DFT-r2SCAN gives SiNF (P2$_1$3) an average volume per atom of 9.9 Å³ per atom.